Simulation summary

According to r2SCAN, cubic Rb₂ReI₆(111) (space group Fm3̄m) (slab thickness = 19.4 Å) (remark: not the ground state) has an ionization energy of 5.72 eV. According to rMS-RPBEl, a slab cut parallel to the (100) plane of SrO₂ (ca. 10 Å thick, outermost oxygen exchanged for selenium) has an ionization energy of 5.08 eV.